First-principles data

crystal; system; theory; number of displaced atoms remaining (interstitial, off-site or antisite); N_repl (same-species replacements); final displacement of the primary knock-on atom [Å]
Sb2Te3; Te knock-on, tetradymite structure, bonded to 6 Sb, 140-atom cell at 0 K, at r2SCAN+rVV10's lattice, kicked along [0.61 -1 0.39 -0.08], 37° from pointing at a bonded neighbour, on a line that passes 1.6 Å from the Te atom 4.0 Å ahead, one trajectory after a recoil of 20.6 eV; r²SCAN molecular dynamics; 2; 0.00; 0.1